Computed values

## gas-phase dissociative ionization e⁻ + InBr3(NHMe2) → InBr3⁺ + HNMe2 + 2 e⁻
r2SCAN-D4//ωB97X-D3(BJ) results
remark: not checked against measurements
thermodynamic threshold energy at 0 K: 11.42 eV

## Ni(EtCp) adsorbed on Al/Ni-terminated NiAl(110)
rev-vdW-DF2 results
remark: this method missed its lab check
formation energy w.r.t. Ni(s) + CH4(g) + H2(g): 5.94 eV

## Si on Ti's site in a stack of monoclinic HfO2(010) between TiN(001) electrodes, in the electrode's outer plane at interface 1, at a site bonded to 5 N + 1 O, 9.4×10¹³ per cm²
LAK results
remark: one site in one model; not checked against measurements
E^f (electrode Fermi level, μ_Si from Si, μ_Ti from hcp Ti): 3.72 eV

## gaseous CoCp(PH3), name: (cyclopentadienyl)(phosphine)cobalt
binary-encounter-Bethe (BEB) theory on Hartree-Fock orbitals with an ωB97M-V threshold results
remark: not checked against measurements; Hartree-Fock's electronic state may differ from DFT's
Maxwellian electron-impact ionization rate coefficient at T_e = 2 eV: 1.2e-15 m³/s
Maxwellian electron-impact ionization rate coefficient at T_e = 3 eV: 6.4e-15 m³/s
Maxwellian electron-impact ionization rate coefficient at T_e = 5 eV: 3.1e-14 m³/s
Maxwellian electron-impact ionization rate coefficient at T_e = 10 eV: 1.4e-13 m³/s

## amorphous 5:1:3 indium-gallium-zinc oxide, O atom (of a hydroxyl; neighbours In at 2.18 Å (which has 6 O), In at 2.20 Å (5 O), Zn at 2.33 Å (5 O); H at 0.983 Å; 0.98 Å from the defect) at interstitial H (charge +1; as a hydroxyl; nearest metals In at 2.5 Å, In at 2.7 Å, Zn at 2.8 Å, In at 2.9 Å and In at 3.0 Å)
HSE06 on r2SCAN geometries results
remark: such values missed their lab check; a learned potential made the glass
C_Q (e²qQ/h) of ¹⁷O: -5.04 MHz
electric field gradient asymmetry parameter: 0.78

## SiC in P63mc, no. 186, (3,1) single Shockley-type stacking fault on (0001), 4H, Zhdanov sequence towards the Si face, 3% out-of-plane compression, work done against this fixed stress included, periodic images of the fault 49 Å apart
HSE06 on r2SCAN geometries results
remark: not checked against measurements; a shift away from the gap comes only from the repetition
computed narrowing of the energy gap E_g: 0.282 eV
ΔE_VBM (E_VBM minus that of the perfect crystal): -0.008 eV
conduction band offset relative to the perfect crystal (positive upward): -0.290 eV

## pristine hexagonal La2O3(0001), reaction La(HCOO)* + HCOOH(g) → La(HCOO)2* + H* (on O) at a top La atom (originally bonded to 6 O), 1.20 nm^2 surface supercell
rev-vdW-DF2//r2SCAN+rVV10 results
remark: not checked against measurements
reaction energy of ligand uptake: -1.93 eV

## diffusion of the Sc vacancy along the Σ11 (113)[1-10] symmetric tilt grain boundary in L12 Al3Sc
RPBE results
remark: not checked against measurements
energy barrier to migration along [1-10]: 2.48 eV
energy barrier to migration along [33-2]: 4.05 eV
lowest-direction migration energy relative to bulk: -0.75 eV
migration barrier in the easiest direction minus the bulk's, plus the segregation energy: -1.24 eV

## V_Ge in free-standing monolayer GeS (puckered)
hybrid DFT (HSE06) results
remark: such sites, shapes and spins missed their lab check
net magnetic moment from spin at q = +2: 0.0 μB
net magnetic moment from spin at q = +1: 1 μB
net magnetic moment from spin at q = 0: 0.0 μB
net magnetic moment from spin at q = -1: 1 μB
net magnetic moment from spin at q = -2: 0.0 μB

## oxygen vacancy with incorporated fluorine near the interface between amorphous HfO2 and the amorphous In3GaZn2O8 beneath it, at a depth of 0.5 Å in amorphous In3GaZn2O8 from interface 1
HISS results
remark: one site in one model; shallow levels aren't counted
stable charge state across the a-In3GaZn2O8 band gap: 1 e

## the reaction MoBr* → Mo* + Br* on Si-terminated tetragonal MoSi2(112) precovered with 7.3 Si per nm², 1.24 nm² cell
RPBE//rev-vdW-DF2 results
remark: the surface itself rearranges; the layer rearranges into a lower form than its reference; the search may have missed a lower arrangement of the layer; only an estimate, as no saddle converged
reverse barrier referenced to the products adsorbed separately: 0.39 eV

## clean (0001) surface of cobalt, reaction MoO2Cl2 → MoO2Cl* + Cl* at a full inhibitor layer of (dimethylamino)trimethylsilane (bound by SiMe3(NMe2) → SiC5H14N* + ½ H2; 2.0 per nm²), A = 1.47 nm², P = 10 Pa
transition-state theory on rev-vdW-DF2//r2SCAN+rVV10 results
remark: not checked against measurements; from a constrained structure, not a true saddle; with estimated vibrations
decadic logarithm of the rate coefficient in s⁻¹ for reaction out of the adsorbed state at 400 °C: 12.7

## OH- and NH-terminated β-Si3N4(0001) (6.0 OH/nm², 6.0 NH/nm²), reaction N-H* + Hf(OiPr)4 → N-Hf(OiPr)3* + iPrOH (Hf(OiPr)4 = tetraisopropoxohafnium), A = 1.50 nm², P = 10 Pa
transition-state theory on HSE06-D3(BJ)//r2SCAN+rVV10 results
remark: r2SCAN+rVV10 missed its lab check on sticking probabilities; a lower path may exist; the slab has a lower form; with estimated vibrations
log10 of net reaction events per site per second at 150 °C, disregarding competing reactions: -0.6
log10 of net reaction events per site per second at 250 °C, disregarding competing reactions: -0.5
log10 of net reaction events per site per second at 350 °C, disregarding competing reactions: -1.2
log10 of net reaction events per site per second at 450 °C, disregarding competing reactions: -1.7

## AlIr in Pm-3m, no. 221, free-standing (111) slab, 3.03 nm thick,, conduction along [10-1] at 300 K, 35 layers of atoms, each face ending in aluminum
DFT (r2SCAN) results
remark: not checked against measurements
ballistic conductance per unit width: 11.9 G₀/nm
ballistic conductance normalised to cross-sectional area: 0.305 ×10¹⁵ S/m²
conductance per unit cross section relative to bulk in the ballistic limit: 0.995
fraction of bulk conductivity at the same constant scattering time: 0.806

## amorphous 1:1:2 indium-gallium-zinc oxide, Ga atom (with a share of the trapped electrons; neighbours O at 1.84, 1.86 and 1.90 Å; nearest metal Zn at 2.55 Å; 1.73 Å from the defect) at an O vacancy (charge 0; the missing O was bonded to 1 In, 1 Ga and 2 Zn; nearest metals Ga at 1.7 Å, Zn at 1.7 Å, In at 1.8 Å, Zn at 2.3 Å and In at 3.4 Å)
LAK ΔSCF on r2SCAN geometries results
remark: not checked against measurements; a learned potential made the glass
ΔBE(Ga 2p) relative to the Ga mean in the defect-free film: -0.62 eV

## Ti2P in P-62m
r2SCAN+rVV10//rev-vdW-DF2 results
remark: not checked against measurements
E_form (from solid Ti and black phosphorus): -1.19 eV per atom